## MgZr3Pt2AuAl2 in Amm2
DFT (r2SCAN) results
heat of formation: -0.88 eV/atom

## Pd5SnSi in P4/mmm
SevenNet-0 (machine-learned potential) results
heat of formation: -0.60 eV/atom

## Cu2Ir in Cmcm
DFT (r2SCAN) results
heat of formation: 0.14 eV/atom

## PbB2S3F2 in P31m, No. 157
rVV10 results
heat of formation: -1.33 eV/atom